First-principles data

| compound | symmetry | method | result |
|---|---|---|---|
| Ti2N2ClBr | #25 | PBE+D3(BJ) | modulus of rigidity (Hill average) 34.75 GPa; polycrystalline Young's modulus (Hill) 83.72 GPa; ν_H 0.204 |
| Nb6BiSb | Pm-3 | PET-OMAD-S (machine-learned potential) | modulus of rigidity (Hill average) 74.24 GPa; polycrystalline Young's modulus (Hill) 193.4 GPa; c11 285.7 GPa; c12 101.9 GPa; c44 64.35 GPa |